Computed values

Crystal & Space group & Case & Method & Remark & Result \\
\hline
Sc$_2$Pt$_3$IrGe$_4$ & C222 & - & LDA & - & near-Fermi-level density of states (DOS, window half-width ≈ 0.4 eV) 0.457 states/eV per atom \\
BiSb$_3$Se$_4$Te$_2$ & Cm & 2D sheet, 3L & r2SCAN+D3(BJ)-ATM & doubtful & E$_{vac}$ − E$_{VBM}$ 5.46 eV \\